DFT results

With r2SCAN meta-GGA, we obtain for an In atom (bonded to 5 O at 2.10 to 2.23 Å) in a-InGaZnO4 (cooling rate 270 K/ps) (pristine, quenched model 4) (remark: such values missed their lab check, which had only other elements; a learned potential made the glass) a C_Q(¹¹⁵In) of -64 MHz and an electric field gradient asymmetry parameter of 0.41.